Formula & Space group & System & Functional & Remark & Result \\
\hline
ScHfGa6 & P4/mmm & neutral Sc vacancy, 32-atom cell & DFT-r2SCAN & - & D(E) averaged from about 0.4 eV below to about 0.4 eV above E$_F$ 0.330 states/eV per atom \\
Y$_2$FeRu$_3$As$_2$P$_2$ & C2 & - & DFT-PBEsol & - & D(E) averaged from about 0.4 eV below to about 0.4 eV above E$_F$ 0.453 states/eV per atom; enthalpy of mixing ΔH$_{mix}$ from the I4mm end members YRu$_2$AsP and YFe$_2$AsP 16.65 meV per atom \\
CoIn2O4 & Fd-3m & neutral Co vacancy, 28-atom cell & PBEsol0 & doubtful & calculated largest energy gap near the Fermi level 2.009 eV \\
V$_8$Sn & I4/mmm & - & DFT (LDA) & - & calculated bandgap energy 0.00 eV \\
Nb$_7$Mo$_5$ & Cmmm & Mo-site W (next to 4 Mo and 4 Nb), 1 in 10 & DFT-PBEsol & - & D(E) averaged from about 0.4 eV below to about 0.4 eV above E$_F$ 0.817 states/eV per atom \\
AgAl7 & Fm-3m & Cd substituting for Ag, 1 in 4 & WC & doubtful & D(E) averaged from about 0.4 eV below to about 0.4 eV above E$_F$ 0.346 states/eV per atom \\
Hf$_2$Pt$_9$Sb & P4/mmm & Hf-site Zr, 1 in 4 & DFT-r2SCAN & - & lattice constant a 4.018 angstrom; unit cell dimension c 12.14 angstrom; average distance from the dopant site to its 12 nearest neighbors 2.833 angstrom; per-atom volume change ΔV/V$_0$ 0.193 % \\
AgAlTe$_2$ (silver aluminum ditelluride) & - & thin film exposing the (010) face, about 9 Å thick ({110} on the underlying cubic axes) & DFT-r2SCAN & - & ionization potential 4.97 eV \\
HfZr$_4$C$_4$ & I4/m & (001)-oriented surface, 9.3 Å film & DFT-PBEsol & doubtful & D(E) averaged from about 0.2 eV below to about 0.2 eV above E$_F$ 0.379 states/eV per atom \\
TaMo$_2$CN$_2$ & P$\bar{6}$m2 & (11$\bar{2}$0)-oriented surface, 5.8 Å film & DFT-HSE06 & doubtful: it includes the strain energy of another functional's geometry & specific surface energy 3.21 J/m2 \\
WRhPt & Imm2 & - & PBEsol+DMFT & - & maximum dynamically screened moment of a d shell in the paramagnetic state 0.000 μ_B; instantaneous d-shell moment (maximum over sites) 1.254 μ_B; quasiparticle mass enhancement 1.048 \\
RuNi & P3m1 & (11-20) surface, 7.9 Å film & DFT-PBEsol & - & D(E) averaged from about 0.2 eV below to about 0.2 eV above E$_F$ 1.690 states/eV per atom \\
ZrCo3Ni3Ge6 & P31m & neutral Ni vacancy, 39-atom cell & DFT-r2SCAN & - & D(E) averaged from about 0.4 eV below to about 0.4 eV above E$_F$ 0.570 states/eV per atom \\
Sc3AgAl3Ge2 & P-62m & - & DFT-r2SCAN & - & V/N 18.0 Å³ per atom \\
Hf$_5$Te$_4$ & I4/m & Hf-site Sn (13-fold site), 1 in 15 & r2SCAN+rVV10+SOC & doubtful: it includes the strain energy of another functional's geometry & energy of substitution 2.06 eV \\
Ti$_2$RuAu & P4/mmm & - & DFT-PBEsol & - & wavenumber of the lowest-lying optical phonon at the Brillouin zone centre (negative if imaginary) 86.19 cm-1 \\